| Crystal | Space group | Case | Theory | Work function [eV] |
|---|---|---|---|---|
| L12 ErPt3 | - | (211) surface plane | r²SCAN | 4.28 |
| Cu2Te3 | C2/m | (20-1) surface plane | r2SCAN+rVV10 | 4.79 |
| Co4Ga3Ta | Pmmn | (001) surface plane | r²SCAN | 4.76 |
| Ag2Ba2O5 | P42/m | (210) surface plane | r²SCAN | 3.58 |
| AlLa3N | P63/mmc | (11-22) surface plane | r²SCAN | 2.83 |
| MnNi3Sn2 | P-3m1 | (11-20) surface plane | r²SCAN | 4.50 |
| MgAuGa | Pnma | (110) surface | r²SCAN | 4.09 |
| Fe6Ta7 | R-3m | (11-20) surface plane | r²SCAN | 4.30 |
| As2MgZr | P-3m1 | (01-12) surface plane | r²SCAN | 4.35 |
| Be2GdGe2 | I4/mmm | (103) surface plane | r²SCAN | 4.02 |
| AlRe4Ta3 | I4/mmm | (112) surface plane | r²SCAN | 4.48 |
| AlGaTaZn | Pmmm | (111) surface plane | r²SCAN | 4.56 |
| Ge2Ir2La | P4/nmm | (111) surface plane | r²SCAN | 4.09 |
| ThTcCoSi2 | Cccm | (100) surface | r²SCAN | 2.47 |
| AlGd | Pbcm | (101) surface plane | r²SCAN | 3.19 |
| Ge2Ir2Lu | P4/nmm | (112) surface plane | r²SCAN | 4.39 |